Task: estimate the r²SCAN result for an O atom (bonded to 1 Ga and 3 Zn; 2.94 Å from the defect) at an O vacancy with one H 2.1 Å away (charge -1; as H on metal; the missing O was bonded to 1 Ga and 2 Zn; the metals nearest to the vacant site are Ga at 1.5 Å, Zn at 1.6 Å, Zn at 1.9 Å, Ga at 3.3 Å and Zn at 3.4 Å) in amorphous oxide with a metal composition of In:Ga:Zn = 1:1:4 (remark: such values missed their lab check; a learned potential made the glass; it may ionize in a larger cell; metals trap two of the electrons, and in HSE06 such forms are almost never as stable as charge +1).
Answer: ¹⁷O quadrupolar coupling constant C_Q 2.65 MHz and quadrupolar asymmetry parameter η_Q 0.85

Task: estimate the r²SCAN result for a free-standing (11-20) slab, 0.68 nm thick, of Ru in P6_3/mmc, No. 194 (thickness: 5 atomic layers, adsorbate: H (ordered, top side only), coverage: 5 atoms/nm²) (remark: magnetic here, unlike the bulk, perhaps spuriously; functionals differ widely on its moments).
Answer: Fermi-level DOS normalized per conductor atom 1.24 states/(eV atom)

Q: What does r²SCAN give for the Mn_Cu + F_i defect complex in Al2Cu in I4/mcm, No. 140 (θ phase, supercell of 96 sites, pair separation 4.24 Å, no common host neighbour, F coordinated by 2 Al) (remark: leaves out electrons at density maxima between the atoms)?
A: The Mn Bader charge is -1.94 e and the F Bader charge is -1.02 e.

Q: What does ωB97M-V//r2SCAN+rVV10 give for the ligand transfer F* + HBr → Br* + HF, which hands Br to a top In atom (originally bonded to 3 O and 3 F) on fluorinated bixbyite In2O3(111) with 3.4 F/nm² (cell area 1.78 nm²) (remark: r2SCAN+rVV10 missed its lab check on barriers; a barrierless path may exist; a more strongly bound state lies off this path; the reagent may bind far more strongly at the surface's O)?
A: The highest overall barrier between any state and a later state, with the desorption step counted is 0.53 eV.

Q: What does rev-vdW-DF2 give for SiHCl2/NiSi(010) (Ni/Si-terminated, axis convention b < a < c) (remark: some starts fell apart, so it may be short-lived)?
A: The shortest Cl–Ni bond length between adsorbate and surface is 2.26 Å, the shortest Si-Si bond length at the adsorbate/surface interface is 2.40 Å, the longest Cl-Si bond length in the adsorbate is 2.47 Å and the length of the Si–H bond in the adsorbed state is 1.49 Å.

Task: estimate the r2SCAN+rVV10 result for a single Sn adatom on Rh(100) (remark: this method missed its lab check on metal adatoms; the program warned about an electronic state).
Answer: energy change on adsorbing an isolated atom on the surface (negative if bound) -5.581 eV

Task: estimate the r2SCAN + harmonic transition-state theory result for an O vacancy near the interface of monoclinic HfO2(001) on amorphous SiO2 (2.2 Å into the amorphous SiO2 from interface 1, total charge 0, reaction: among the atoms of Si-Si + NH3, a step that breaks Si-Si and N-H and forms Hf-O, Hf-N, Hf-O, Si-O and Si-H) (remark: one path at one site in one model; a more direct path may be much lower; only H's modes are counted; no tunnelling; not checked against measurements).
Answer: hydrogen-to-deuterium isotope effect on the forward reaction rate at 125 °C 4.8, hydrogen-to-deuterium isotope effect on the forward reaction rate at 400 °C 2.6, reverse-rate isotope ratio, H over D, at T = 125 °C 2.4 and reverse-rate isotope ratio, H over D, at T = 400 °C 1.8

Q: What does BEEF-vdW on rev-vdW-DF2 geometries give for an ordered monolayer of the thiol C8H18S (R-SH → RS* + H*, R = octyl, H* on a surface anion) on bare RuO2(110) (2.55 molecules per nm², 1 per cell) (remark: this kind of calculation missed its lab check; r2SCAN+rVV10's magnetism here may be an artefact; such changes were mostly too negative; without spin, though the layer may be magnetic)?
A: The ΔΦ is -0.75 eV.

Task: estimate the r2SCAN+rVV10 result for SiH3(NMe2) adsorbed on Ge(111), with one Cl on each top Ge atom (coverage 0.80 per nm², intact) (remark: not checked against measurements).
Answer: adsorption energy E_ads (negative = exothermic) -0.37 eV

Task: estimate the HSE result for Si on C's site next to vanadium (V, which isn't a vacancy) on Si's site in 4H-SiC in P63mc (4H polytype, charge -1, spin 1, on the quasi-cubic site of C and the quasi-cubic site of Si, about C3v symmetry, nucleus: Si with 4 C at 1.83 to 1.94 Å and 1 V at 2.64 Å, 2.64 Å from the atom with the most spin, mean of 3 alike) (remark: the isotropic part lacks core polarization).
Answer: isotropic HFCC of ²⁹Si -8.70 MHz and A_dip(²⁹Si) (A∥ = A_iso + 2A_dip) -0.40 MHz

Q: What does HSE06 on r2SCAN+rVV10 geometries give for 2H-stacked MoTe2 (P63/mmc) in which osmium substitutes for 4.17% of the molybdenum atoms (impurity density 5.4×10²⁰ cm⁻³) (no SOC, bulk layered, periodic neutral dopants at the undoped r2SCAN+rVV10 lattice constants, mm2 site) (remark: not checked against measurements)?
A: The height of the K conduction valley above the conduction band minimum, undoped host is 0.176 eV, the Δ(E_K − E_CBM) of the conduction valley at K on doping is -0.026 eV, the E_v − E_v,K (undoped host) is 0.052 eV and the doping-induced change in the energy separation between the valence band maximum and the valence valley at K is -0.001 eV.

Task: estimate the r²SCAN result for a Ga atom (with a share of the trapped electrons; neighbours O at 1.88, 1.88 and 1.93 Å; nearest metal Ga at 2.56 Å; 1.51 Å from the defect) at an O vacancy (charge 0; the missing O was bonded to 2 In and 2 Ga; nearest metals Ga at 1.5 Å, Ga at 1.7 Å, In at 2.5 Å, In at 2.7 Å and In at 3.6 Å) in a-InGaO (In:Ga = 3:1) (remark: a learned potential made the glass).
Answer: gain ΔN_s in sphere-integrated s-state occupation, referenced to the same atom in the defect-free system 0.09